When migration of the O vacancy in Ru3TiO8 (space group Immm) (path: the easiest that leads in all three directions) is calculated with r²SCAN on a learned potential's paths, the E_m (3D) is 1.83 eV.
We ran r2SCAN on CrMg15 (space group P-6m2) and found that its cell volume per atom is 22.1 Å3/atom.
We ran r2SCAN on the (001) face of IrMnLaSi2 (space group I-4m2) (Si-terminated, with MnIr beneath) and found that its work function φ is 4.67 eV.
We ran r²SCAN with HSE06 band edges on Ge vacancy in Sr2Ge3O8 (space group C2/m) (site 4h at 0 0.26 0.5) and found that its double donor level (+2/+1) above E_v is 0.59 eV, its double donor level (+2/+1) below E_c is 4.08 eV, its donor level (+1/0) above E_v is 1.29 eV, its donor ionization energy (+1/0) is 3.38 eV, its acceptor ionization energy (0/−1) is 1.81 eV and its acceptor level (0/−1) below E_c is 2.85 eV.
We ran r2SCAN on the (110) face of PdBa (space group Cmcm) (Ba-terminated, with Pd beneath) and found that its outward relaxation of surface Ba atoms relative to the slab center is -0.10 Å.
We ran r²SCAN with HSE06 band edges on Fe on Hf's site in HfOS (space group P213) and found that its acceptor ionization energy (0/−1) is 0.55 eV, its acceptor level (0/−1) below E_c is 3.46 eV, its double acceptor level (−1/−2) above E_v is 2.42 eV, its double acceptor level (−1/−2) below E_c is 1.60 eV, its triple acceptor level (−2/−3) above E_v is 3.94 eV and its triple acceptor level (−2/−3) below E_c is 0.07 eV.
We ran r2SCAN on Fe5O7 (space group C2/m) and found that its Fe–O nearest-neighbor distance is 1.97 Å.
When Mg incorporated on the Li sublattice (Mg_{Li}) in La5Li5Si4N12 (space group P-4b2) (2c position, (x, y, z) = (0, 0.5, 0)) is calculated with HSE06 (remark: further charges may be stable), the donor level (+1/0) above E_v is 3.48 eV and the donor ionization energy (+1/0) is 0.06 eV.
When a complex of Zn incorporated on the Al sublattice and Zr incorporated on the Al sublattice (Zn_{Al}–Zr_{Al}) in corundum (Al2O3) is calculated with HSE06 (remark: Zn_Al–Zr_Al(-3) has rearranged away from the named sites; some electrons of Zn_Al–Zr_Al(-3) may be the host's own), the pairing energy for Fermi energy at the conduction band edge (energy released on pairing) is -0.06 eV.
When Zn vacancy in ZnBe3Te4 (space group P-43m) is calculated with HSE06, the double acceptor level (−1/−2) above E_v is 0.73 eV and the double acceptor level (−1/−2) below E_c is 1.98 eV.
We ran r2SCAN on the (101) surface of Sr2CuFeO3S (space group P4/nmm) (ending in O over Fe) and found that its E − E_VBM of occupied surface states is 0.38 eV, its unoccupied surface-state depth (E_c − E_ss) is 0.24 eV and its direction-averaged surface stress (tensile positive) is 1.3 N/m.
When a complex of Al incorporated on the Zr sublattice and Mg incorporated on the Hf sublattice (Al_{Zr}–Mg_{Hf}) in ZrHfO4 (space group Pc) (modeled as an ordered alloy) is calculated with HSE06 (remark: the host may rearrange around Al_Zr–Mg_Hf(-1); Al_Zr–Mg_Hf can rearrange into a lower defect), the magnetic moment (q = -1) is 0 Bohr magnetons.